Crystal; Space group; Case; Functional; Remark; Result
cubic MoCo₂Al; Fm-3m; (110) slab, thickness t = 10.3 Å; EAM (force field); -; surface energy 1.60 J m⁻²
TaGaOCl4; C2; sheet, 3 layers; r²SCAN; -; ionization potential (IP) 7.16 eV
rhombohedral Li₂CaMgCl₆; R3; Zn incorporated on the Ca sublattice (ZnCa), 1 in every 4 substituted; r²SCAN; -; substitution energy E_sub 4.42 eV
tetragonal HfTiMnRh; P4mm; -; r²SCAN; -; "lattice parameter a 3.102 Å; c 6.249 Å; density ρ 10.61 g/cc; average distance from each atom to its closest neighbor 2.648 Å; closest atom–atom distance 2.591 Å"
tetragonal CaMnIrGe₂; I-4m2; (100) slab, thickness t = 6.0 Å; HISS; -; calculated Eg 0.00 eV
cubic Cs₂NaTiF₆; Fm-3m; (110) slab, thickness t = 9.3 Å; HISS; -; largest local magnetic moment (spin contribution) 0.782 μ_B
In7As6Sb; P1; neutral As vacancy (site 3 of 6), 28-atom cell; mBEEF; -; calculated highest occupied to lowest unoccupied eigenvalue gap 0.000 eV
Sn2Ge6Se7Te; Pm; -; MS0; -; "calculated width of the largest electronic gap close to EF 0.848 eV; calculated highest occupied to lowest unoccupied eigenvalue gap 0.848 eV"
orthorhombic indium(II) sulfide; Pnnm; Pb incorporated on the In sublattice (PbIn), 1 in every 16 substituted; PBEsol; doubtful; substitution energy E_sub 0.73 eV
orthorhombic BiAsSe; Pnma; (110) slab, thickness t = 3.5 Å; r²SCAN; -; electron affinity χ 4.63 eV
monoclinic In₃GaV₄O₁₆; C2; -; PET-MAD-S 1.6+D3(BJ) (machine-learned potential); -; "highest phonon frequency at q = 0 for the cell used in the calculation 831.0 cm^-1; enthalpy of mixing ΔH_mix from the P2/c end members InVO₄ and GaVO₄ 11.16 meV/atom"
orthorhombic MnCoAlB₂; Amm2; (010) slab, thickness t = 5.8 Å; HSE06; doubtful: it includes the strain energy of another functional's geometry; surface energy 3.11 J m⁻²